Computed values

Bi₂S in P3̄m1, trigonal by r2SCAN+rVV10 → volume 30.0 Å³ per atom
BaGe₄O₉ in P6̄c2, hexagonal by HSE06 → theoretical band gap 4.92 eV
As₃Cd₄K₃La₂Se₄ in P3̄m1, trigonal by r²SCAN → magnetic moment 0.00 μB per atom
Tl4S3 in Pnma by r²SCAN → magnetic moment 0.00 μB per atom
Ni₂Pt₁₀TiZn₃ in P4/mmm, tetragonal by r²SCAN → bulk modulus 230 GPa
AlBeCuHgTe₅Zn in C2, monoclinic, (101) surface plane by r2SCAN+rVV10 → ionization energy 5.18 eV
B₄Hf₃In₂ in P3̄m1, trigonal by r²SCAN → theoretical band gap 0.00 eV
Nb₂Ru₂Ti₃ in R3̄m, rhombohedral, (101̄7) surface plane by r²SCAN → work function 4.47 eV
NTaW in P4/nmm, tetragonal by r2SCAN+rVV10 → magnetic moment 0.00 μB per atom
BaCsIn₂Ru₈Sn₅Ta₃ in Pmmm, orthorhombic by r2SCAN+rVV10 → elongation of the equilibrium shape 1, share of the equilibrium shape on its main form of face 56 %
CuS₁₆TlZn₁₄ in I4̄2m, tetragonal by r2SCANh → formation energy -0.92 eV per atom
O₅SrTiZr in C2/c, monoclinic by r²SCAN → electron self-trapping energy 0.69 eV, depth of the self-trapped electron's level 1.91 eV, self-trapping energy of an electron on a metal or metalloid 0.69 eV
CuLaS₂ in P2₁/c, monoclinic, neutral Va_S center by r²SCAN → change of the net moment by a vacancy 0.00 μB
NiTe₂Zr in P3m1, trigonal by r²SCAN → bulk modulus 82 GPa
CdPt₄S₅ in I4̄m2, tetragonal by r2SCAN+rVV10 → bulk modulus 123 GPa
B₉Li₂Mg₂N₉Na₂Se₁₆Sn₆ in P6̄m2, hexagonal by r2SCAN+rVV10 → magnetic moment 0.00 μB per atom